Simulation summary

At the GGA-PBEsol level, rhombohedral Ba2N (#166) shows an E_form of -0.53 eV atom⁻¹.
According to r2SCAN meta-GGA, half-Heusler TiIrSb has an E_form of -0.96 eV atom⁻¹.
According to PET-OMat-S (machine-learned potential), Mo3TiN4 (Pm-3m) has an E_form of -0.53 eV atom⁻¹.
At the GGA-PBEsol level, cubic Si4Ge3C (#215) shows an E_form of 0.22 eV atom⁻¹.
At the GGA-PBE level, Sc2BSi2 (I4/mmm) (remark: doubtful: it includes the strain energy of another functional's geometry) shows an E_form of -0.08 eV atom⁻¹.
At the DFT-LDA level, cubic TaWMoAl (#216) shows an E_form of 0.08 eV atom⁻¹.
At the optB88-vdW level, tetragonal Hf2ZrC3 (#139) shows an E_form of -1.11 eV atom⁻¹.
At the GGA-PBEsol level, tetragonal Ti2VCN2 (#139) shows an E_form of -1.44 eV atom⁻¹.
At the PET-MAD-S 1.6 (machine-learned potential) level, tetragonal Ti2CuAl (#139) shows an E_form of -0.27 eV atom⁻¹.
According to GGA-PBEsol, Sc2AlIn5 (I4/mmm) has an E_form of -0.35 eV atom⁻¹.
According to GGA-PBE, hexagonal Mo2AsP (#187) has an E_form of -0.45 eV atom⁻¹.
At the r2SCAN meta-GGA level, hexagonal YTe (#187) (remark: doubtful: it includes the strain energy of another functional's geometry) shows an E_form of -1.50 eV atom⁻¹.
According to GGA-PBEsol, monoclinic Ba3SrN2Br2 (#6) has an E_form of -1.37 eV atom⁻¹.
According to GGA-PBE, cubic NiCl (#225) has an E_form of 0.07 eV atom⁻¹.
According to RPBE, CdInAlO4 (R3m) has an E_form of -1.70 eV atom⁻¹.
According to PET-OMAD-S (machine-learned potential), rhombohedral Ca2AsBr (#166) has an E_form of -1.62 eV atom⁻¹.
According to r2SCAN meta-GGA, trigonal HfTa2C3 (#164) has an E_form of -0.91 eV atom⁻¹.
According to GGA-PBEsol, rhombohedral ZnCS3 (#167) has an E_form of 0.00 eV atom⁻¹.
According to PBE+D3(BJ), orthorhombic B3PN2 (#44) has an E_form of -0.76 eV atom⁻¹.
At the DFT-LDA level, InGaN2 (P3m1) shows an E_form of -0.43 eV atom⁻¹.
According to PET-OMat-S (machine-learned potential), tetragonal YTiSn (#129) has an E_form of -0.55 eV atom⁻¹.
At the r2SCAN meta-GGA level, HfZrCSi (P4/mmm) shows an E_form of -0.50 eV atom⁻¹.
According to PET-MAD-S 1.6 (machine-learned potential), hexagonal PtCu (#187) has an E_form of -0.16 eV atom⁻¹.
According to GGA-PBE, WTaCSi (Pmm2) (remark: doubtful: it includes the strain energy of another functional's geometry) has an E_form of -0.05 eV atom⁻¹.
According to WC, rhombohedral RbO3I (#160) has an E_form of -0.94 eV atom⁻¹.
At the GGA-PBE level, TiMoN (P3m1) (remark: doubtful: it includes the strain energy of another functional's geometry) shows an E_form of -0.82 eV atom⁻¹.
According to BLYP, orthorhombic HfTiN (#31) has an E_form of -1.33 eV atom⁻¹.
According to r2SCAN meta-GGA, TlSe-type TlInS2 has an E_form of -0.69 eV atom⁻¹.
According to r2SCAN meta-GGA, cubic TaWMo2 (#225) has an E_form of -0.14 eV atom⁻¹.
At the GGA-PBEsol level, hexagonal Ti2Mg (#194) shows an E_form of 0.30 eV atom⁻¹.
According to GGA-PBEsol, tetragonal TiW2 (#139) has an E_form of -0.06 eV atom⁻¹.
At the SevenNet-0 (machine-learned potential) level, AuCuSn2 (P-3m1) shows an E_form of -0.12 eV atom⁻¹.